1. Pd9GaSn2 intermetallic (P4/mmm), point defect Zn(Pd) (site 4 of 4), 5.56% Zn-doped: PBEsol electronic density of states near the Fermi level (within about 0.4 eV) 0.365 states/eV per atom
2. hafnium oxide (Hf4O) (C2/c): PBEsol electronic density of states near the Fermi level (within about 0.4 eV) 0.612 states/eV per atom
3. Rh5NiAl6 intermetallic (Immm): HSE06 electronic density of states near the Fermi level (within about 0.4 eV) 0.292 states/eV per atom
4. Al8 Cu2 Ni2 Ru1 W3 (Fmmm): PBEsol electronic density of states near the Fermi level (within about 0.4 eV) 0.506 states/eV per atom, Voigt–Reuss–Hill shear modulus 62.89 GPa, Hill-averaged Young's modulus 168.0 GPa, highest Γ-point phonon frequency of the simulation cell 361.6 1/cm, ν_VRH 0.335, polycrystalline longitudinal sound velocity 5.454 km s⁻¹
5. CuIn intermetallic (I4/m), neutral point defect In(i), calculated in a cell of 24 atoms: LDA electronic density of states near the Fermi level (within about 0.4 eV) 0.361 states/eV per atom
6. C1 S3 Sc4 (I4/mmm): HSE06 electronic density of states near the Fermi level (within about 0.4 eV) 0.286 states/eV per atom
7. Ni4Cu3In3 intermetallic (P-3m1): r²SCAN electronic density of states near the Fermi level (within about 0.4 eV) 0.548 states/eV per atom
8. TaWMo3 intermetallic (I4mm), vanadium-for-W substitution, 1 out of 5: r²SCAN electronic density of states near the Fermi level (within about 0.4 eV) 0.409 states/eV per atom